Computed values

crystal, space group, method, result
FePtLiNi, Pmmm, DFT-PBE, density 10.45 g/cm³; mean distance to the nearest neighbour 2.533 Å; lattice constant a 3.403 Å; lattice constant b 3.752 Å; lattice constant c 3.939 Å; mean distance from the Li site to its 12 nearest neighbours 2.618 Å
trigonal CuNiSe2, P3m1, DFT-PBE, density 5.852 g/cm³; mean distance to the nearest neighbour 2.336 Å; lattice constant a 3.720 Å; lattice constant c 6.635 Å; mean distance from the Ni site to its 4 nearest neighbours 2.327 Å
zinc-blende GaBi, -, DFT-PBEsol, density 7.288 g/cm³; mean distance to the nearest neighbour 2.742 Å; lattice constant a 6.333 Å; mean distance from the Bi site to its 4 nearest neighbours 2.742 Å
monoclinic Si6C5, C2/m, DFT-PBEsol, density 3.690 g/cm³; mean distance to the nearest neighbour 2.018 Å; lattice constant a 5.056 Å; lattice constant b 8.542 Å; lattice constant c 5.092 Å; β of the conventional cell 110.7 °
TaWRu3Co3, P4mm, DFT-r2SCAN, density 13.49 g/cm³; mean distance to the nearest neighbour 2.587 Å; lattice constant a 3.742 Å; lattice constant c 7.427 Å; mean distance from the W site to its 12 nearest neighbours 2.645 Å
InGaAlP3, P3m1, DFT-PBEsol, density 3.843 g/cm³; mean distance to the nearest neighbour 2.400 Å; lattice constant a 3.943 Å; lattice constant c 19.54 Å; mean distance from the P site to its 4 nearest neighbours 2.426 Å
monoclinic Ga2B4N5As, Cm, r2SCAN+rVV10, density 3.555 g/cm³; mean distance to the nearest neighbour 1.565 Å; lattice constant a 14.66 Å; lattice constant b 2.578 Å; lattice constant c 8.855 Å; β of the conventional cell 113.8 °
Pb3SnTi2O9, P4/mmm, DFT-PBEsol, density 8.646 g/cm³; mean distance to the nearest neighbour 2.123 Å; lattice constant a 3.982 Å; lattice constant c 11.87 Å; mean distance from the Sn site to its 6 nearest neighbours 2.021 Å